DFT results

Ba2PtO4 in I4_1/acd, tetragonal by r2SCAN shifted to the HSE06 gap -> computed absorption onset relative to the band gap 1.02 eV, direct absorption edge (α = 10 μm⁻¹) 2.20 eV, optical absorption coefficient for vertical transitions at a wavelength of 589 nm 0.58 per μm, ideal solar cell efficiency for a 0.5 μm thick absorber with direct absorption only 11.2 %